DFT results

Q: What does r2SCAN+rVV10 give for the band of the O-H stretch of OH bonded to Si (one mode per cell) at the reacting site before the step In-O-H* + HfCl4 → In-O-HfCl3* + HCl (earlier: InMe3 binds at O-H and loses Me as CH4, then H2O replaces the grafted group's Me with OH, releasing CH4 (twice)) on SiO₂(101) (α-cristobalite, 4.9 single silanols/nm²) (cell area 1.6 nm²) (remark: such values missed their lab check in r2SCAN+rVV10)?
A: The band position (harmonic approximation) is 3804 cm-1, the band position with Morse anharmonic correction is 3616 cm-1 and the ω_harm (D in place of H) is 2771 cm-1.